First-principles data

With RPBE against the same mixture relaxed again, we obtain for HfIrSc2 (Cmcm) (compare: mixture) an energy above the competing-phase mixture (RPBE) of 88 meV/atom.

With RPBE against the same mixture relaxed again, we obtain for Cu13Ta6Nb6O36 (C2/m) (compare: mixture) an energy above the competing-phase mixture (RPBE) of 25 meV/atom.

With RPBE against the same mixture relaxed again, we obtain for LiYMg6 (P-43m) (compare: mixture) an energy above the competing-phase mixture (RPBE) of 54 meV/atom.

With RPBE against the same mixture relaxed again, we obtain for Cr15N64Zn47Zr2 (Cm) (compare: mixture) an energy above the competing-phase mixture (RPBE) of 15 meV/atom.

Calculations on CGaSnTi2 (R3m) (compare: mixture) with RPBE against the same mixture relaxed again yield an energy above the competing-phase mixture (RPBE) of 54 meV/atom.

With RPBE against the same mixture relaxed again, we obtain for Al8KLiPt4 (R-3m) (compare: mixture) an energy above the competing-phase mixture (RPBE) of 46 meV/atom.

With RPBE against the same mixture relaxed again, we obtain for Al5MgNb2Zr2 (R-3m) (compare: mixture) an energy above the competing-phase mixture (RPBE) of 53 meV/atom.

Calculations on Hf3P4Sc (Pm-3m) (compare: mixture) with RPBE against the same mixture relaxed again yield an energy above the competing-phase mixture (RPBE) of 38 meV/atom.

With RPBE against the same mixture relaxed again, we obtain for CRu3Ta (Pm-3m) (compare: mixture) an energy above the competing-phase mixture (RPBE) of 166 meV/atom.

Calculations on As4Ba2La5S3 (I4/mmm) (compare: mixture) with RPBE against the same mixture relaxed again yield an energy above the competing-phase mixture (RPBE) of 39 meV/atom.

With RPBE against the same mixture relaxed again, we obtain for Al4Nb10Zn (P4_2/mnm) (compare: mixture) an energy above the competing-phase mixture (RPBE) of -17 meV/atom.

With RPBE against the same mixture relaxed again, we obtain for PbB2O4 (Pbcn) (compare: mixture) an energy above the competing-phase mixture (RPBE) of -51 meV/atom.